DFT results

formula; symmetry; theory; calculated energy band gap [eV]
BaSrScNbO6; #146; DD-RSH-CAM; 5.4
Al4TaC5; #87; DFT-HSE06; 0.0